compound	symmetry	case	method	remark	surface formation energy [J/m²]
rhombohedral barium orthoborate	R-3c	(0001) surface plane	r²SCAN	-	0.44
Pb2PoS	R-3m	(10-17) surface	r²SCAN+rVV10	-	0.43
Cd3InCr8AsSe3S12	Pm	(001) surface	r²SCAN	may be polar	0.75
hexagonal Ni4Co3B3	P6_3mc	(11-20) surface plane	GGA-PBEsol	-	2.80
tetragonal AlCo4Fe2Si	P4/mmm	(111) surface plane	r²SCAN	-	2.83
SmMo2Fe10	Immm	(011) surface	r²SCAN	-	2.10
ZrMo3B2C2	Amm2	(113) surface	r²SCAN	-	2.50
rhombohedral Mn6ZnO7	R3	(21-34) surface plane	r²SCAN+U	-	1.13
orthorhombic CoYGe2	Cmcm	(110) surface plane, spin-paired calculation	r²SCAN	-	1.29
hexagonal lithium phosphide	-	(10-10) surface plane	r²SCAN	-	0.55
Ba6Ni3ScHfOsO18	R3m	(10-14) surface	r²SCAN	-	1.00
I-copper tungsten sulfide	I-42m	(001) surface plane	r²SCAN+D4	-	0.15
orthorhombic Li5BO4	Pmmn	(021) surface plane	r²SCAN	-	0.69
orthorhombic SnCa2S4	Pbam	(111) surface plane	r²SCAN+rVV10	-	0.64
triclinic AlSi5B23	P1	(1-10) surface plane	r²SCAN+rVV10	may be polar	2.07
tetragonal CdNa4OF4	P4_2/m	(110) surface plane	r²SCAN	-	0.52